According to DFT (PBEsol), W2CoNiAl4 (space group P4/mmm, No. 123) has a volume of 13 Å^3/atom. At the MACE-MPA-0 (machine-learned potential) level, SrCaSi4O10 (space group P1) (remark: doubtful) shows a volume of 11 Å^3/atom. Experimentally, unstrained SiC (phase not stated) has an electron mass of 0.6 m_e (mean value). At the DFT (PBEsol) level, 21R-SiC ([1-100]–[0001] shear strain: +4.5%) shows an average electron effective mass of 0.45 m_e. According to DD-r²SCANH, BeCd2Te3 (space group Cmc21, No. 36) (at the lattice parameters of BeHg2Te3) has a calculated smallest valence-to-conduction band gap at the same k-point of 2.487 eV and a median optical excitation energy of 5.448 eV.